Within RPBE on r²SCAN geometries, Ta impurity in Si3Ti5 [P6_3/mcm] (rich limits set by the pure elements or spontaneous vacancies, ignoring other compounds) (remark: the same calculation in r2SCAN missed its lab check) is found to have an equilibrium activation energy of diffusion by Ti vacancies, from its most stable site (Ti-rich) of 5.52 eV and an equilibrium activation energy of diffusion by Ti vacancies, from its most stable site (Si-rich) of 4.32 eV.
Cu impurity in B2Ti [P6/mmm] (rich limits set by the pure elements or spontaneous vacancies, ignoring other compounds) was studied in RPBE on r²SCAN geometries (remark: the same calculation in r2SCAN missed its lab check; may not be converged with the cell's size; this route is in doubt), where its equilibrium activation energy of diffusion by Ti vacancies, from its most stable site (Ti-rich) equals 12.39 eV and its equilibrium activation energy of diffusion by Ti vacancies, from its most stable site (B-rich) equals 6.45 eV.
Dissolved Al in TiN [Fm-3m] (rich limits set by the pure elements or spontaneous vacancies, ignoring other compounds) was studied in optB86b-vdW on r²SCAN geometries (remark: the same calculation in r2SCAN missed its lab check), where its equilibrium activation energy of diffusion by Ti vacancies, from its most stable site (Ti-rich) equals 6.20 eV, its equilibrium activation energy of diffusion by N vacancies, from its most stable site (Ti-rich) equals 7.12 eV, its equilibrium activation energy of diffusion by Ti vacancies, from its most stable site (N-rich) equals 3.69 eV and its equilibrium activation energy of diffusion by N vacancies, from its most stable site (N-rich) equals 14.67 eV.
Al impurity in NTi2 [P4_2/mnm] (rich limits set by the pure elements or spontaneous vacancies, ignoring other compounds) was studied in optB86b-vdW on r²SCAN geometries (remark: the same calculation in r2SCAN missed its lab check), where its equilibrium activation energy of diffusion by Ti vacancies, from its most stable site (Ti-rich) equals 5.94 eV and its equilibrium activation energy of diffusion by Ti vacancies, from its most stable site (N-rich) equals 3.76 eV.
Ag impurity in CTi [Fm-3m] (rich limits set by the pure elements or spontaneous vacancies, ignoring other compounds) was studied in optB86b-vdW on r²SCAN geometries (remark: the same calculation in r2SCAN missed its lab check; this route is in doubt), where its equilibrium activation energy of diffusion by Ti vacancies, from its most stable site (Ti-rich) equals 11.01 eV and its equilibrium activation energy of diffusion by Ti vacancies, from its most stable site (C-rich) equals 8.43 eV.
Within optB86b-vdW on r²SCAN geometries, Hf impurity in Si2Ti [Fddd] (rich limits set by the pure elements or spontaneous vacancies, ignoring other compounds) (remark: the same calculation in r2SCAN missed its lab check; this route is in doubt) is found to have an equilibrium activation energy of diffusion by Ti vacancies, from its most stable site (Ti-rich) of 7.73 eV and an equilibrium activation energy of diffusion by Ti vacancies, from its most stable site (Si-rich) of 6.08 eV.